crystal & system & method & remark & result \\
\hline
clean TiN(100) & surface Ti atom (bonded to 5 N, and to Si of the adsorbate; 0.1 Å below the adsorbate-free surface's top heavy atom; one of 2 alike) beside the adsorbed product of the step SiCl3* → SiCl2* + Cl* (earlier: Si2Cl6 dissociates at its bond to SiCl3; SiCl3 = trichlorosilyl), surface coverage 0.86 nm⁻² & PBEsol ΔSCF on r2SCAN+rVV10 geometries & its lab check passed, but had no case like this; the program warned about the relaxation's electronic state; its calibration, in a metal, may not carry over; the product may have lower forms & Ti 2p3/2 core-level binding energy relative to E_F (calibrated against one experimental peak) 454.64 eV \\
F-covered AlN(0001) (3 F per 4 topmost Al) & Ti atom (bonded to 4 Cl, and to 2 F of the surface) of intact adsorbed TiCl4, surface coverage 1.00 nm⁻² & PBEsol ΔSCF on r2SCAN+rVV10 geometries & its lab check passed, but had no case like this; the slab has an unscreened polarization field; the slab's own field lowers the top's lines by roughly 0.55 eV against the substrate's; its calibration, in a metal, may not carry over; a bond of the surface opens; less sure, as electrons probably drifted into a level that the hole pulls down; less sure for a transition metal in a compound & BE(Ti 2p3/2) relative to E_vac of the surface prior to adsorption (single-line experimental calibration) 464.43 eV \\
(001)-oriented anatase TiO2 after surface hydroxylation (4.7 × 10¹⁴ terminal OH groups/cm²) & surface Ti atom (bonded to 6 O; 1.5 Å below the adsorbate-free surface's top heavy atom) beside intact adsorbed BuPO3H2, surface coverage 0.78 nm⁻² & HSE06 ΔSCF on r2SCAN+rVV10 geometries & its lab check passed, but had no case like this; the real surface's full reconstruction is left out; its calibration, in a metal, may not carry over; less sure for a transition metal in a compound & BE(Ti 2p3/2) relative to E_vac of the surface prior to adsorption (single-line experimental calibration) 463.28 eV \\
bare Ti(0001) & surface Ti atom (bonded to H and 9 Ti; 0.1 Å below the adsorbate-free surface's top heavy atom) beside reacted HCOOH (split into CHO2 (on Ti) and H (on Ti)), coverage 0.84 per nm² & RPBE ΔSCF on r2SCAN+rVV10 geometries & its lab check passed, but had no case like this; other products may be lower & Ti 2p3/2 core-level binding energy relative to E_F (calibrated against one experimental peak) 453.56 eV; Ti 2p3/2 CLS relative to the substrate component -0.17 eV \\
bare C54-TiSi2(001) & surface Ti atom (bonded to 8 Si, and to N of the adsorbate; 0.1 Å above the adsorbate-free surface's top heavy atom) beside reacted ZrCp(NMe2)3 (split into C9H17N2Zr (on Si and Ti) and C2H6N (on Ti)), coverage 0.64 per nm² & PBEsol ΔSCF on r2SCAN+rVV10 geometries & its lab check passed, but had no case like this; the thin slab distorts; the surface is metastable, as it has a lower form; its calibration, in a metal, may not carry over; other products may be lower & Ti 2p3/2 core-level binding energy relative to E_F (calibrated against one experimental peak) 454.06 eV \\
clean Mo(110) surface & Ti atom (bonded to 4 O, and to 2 Mo of the surface) of intact adsorbed Ti(OMe)4, surface coverage 0.89 nm⁻² & PBEsol ΔSCF on r2SCAN+rVV10 geometries & its lab check passed, but had no case like this; its calibration, in a metal, may not carry over; less sure for a transition metal in a compound & Ti 2p3/2 core-level binding energy relative to E_F (calibrated against one experimental peak) 454.56 eV \\